| formula | symmetry | case | measured | functional | result |
|---|---|---|---|---|---|
| orthorhombic Mo3S8Ta | Imm2 | uniaxial strain ∥ [001]: +1% | - | vdW-DF | strain energy 1.017 meV per atom; stress along the uniaxial loading direction (positive for tension) 1.618 GPa |
| B1 magnesia | - | - | shear modulus = 130.3 GPa (cubic), Young's modulus = 320 GPa (cubic), C11 = 297.08 GPa (single crystal, 298 K), C12 = 95.36 GPa (single crystal, 298 K), C44 = 156 GPa (cubic, single crystal, 298 K) | DFT (LDA) | arithmetic mean of the Voigt and Reuss shear moduli 137.0 GPa; aggregate Young's modulus Y (VRH) 326.1 GPa; c11 333.1 GPa; c12 96.38 GPa; c44 151.2 GPa |
| Al2PSb | P-4m2 | on the lattice of Al2AsSb | - | MACE-MPA-0 (machine-learned potential) | c44 39.50 GPa |
| NaLuO2 | I41/amd | +0.75% biaxial strain in the (001) plane | - | optB88-vdW | strain energy 1.240 meV per atom; average of the two in-plane principal stresses (tension taken as positive) 2.030 GPa |
| monoclinic Fe4O9Sb2 | Cc | - | - | PBE+U | calculated band gap on the k-point mesh, which may exceed the true gap (0 if below 0.1 eV) 0.81 eV |
| La2NiZnO6 | R-3 | - | - | DFT-PBE | ΔHf -2.24 eV/atom |
| orthorhombic CuLaO3Rb | Imm2 | at p = 8 GPa | - | revTPSS | electronic density of states near the Fermi level (within about 0.2 eV) 0.142 states/eV per atom |
| B8 barium monoxide | - | - | - | DFT-PBEsol | atomic volume 19.9 A^3/atom |